Computed values

* BN in F-43m, -0.5% biaxial strain in the (111) plane: non-SCC DFTB (tight binding) hole mass (harmonic mean over directions) 0.634 m_e, energy relative to the unstrained cell 0.735 meV/atom, mean in-plane stress, positive in tension -3.770 GPa
* CdInGaTe4 in I-4: r²SCAN+rVV10 hole mass (harmonic mean over directions) 0.220 m_e